compound; symmetry; system; method; remark; highest optical phonon frequency at Γ [cm-1]
Ni3N; P-6m2; on the lattice of Mn3N; PBEsol; without LO-TO splitting; 582
Mn2CaSb2; #11; lattice parameters set to CaMn2Bi2 values; PBEsol; without LO-TO splitting; 220
Zn5S2SeTe2; Cm; -; PBEsol; without LO-TO splitting; 308
Cs5AgCl4; I4/mmm; +0.8% uniaxial strain along [001]; PBEsol; without LO-TO splitting; 130